Computed values

cubic indium monophosphide in F-43m, gallium-on-phosphorus substitution, ground-state structure at each charge state q by DD-r2SCAN (remark: the spin is unsure) => lowest principal value of the elastic dipole (positive if it expands the crystal) (charge 0) 2.1 eV, middle principal value of the elastic dipole (positive if it expands the crystal) (charge 0) 3.1 eV, highest principal value of the elastic dipole (positive if it expands the crystal) (charge 0) 7.7 eV